Calculated properties

## tetragonal rutile tin dioxide, substitutional rhenium on the tin site, charge +2, spin 1/2, about D2h symmetry, nucleus: Sn with 6 O at 2.04 to 2.17 Å, 3.76 Å from the atom with the most spin, mean of 4 alike
HSE results
remark: the isotropic part lacks core polarization
isotropic ¹¹⁹Sn hyperfine coupling a: -87.5 MHz
axial ¹¹⁹Sn hyperfine coupling b (A∥ = a + 2b): -5.08 MHz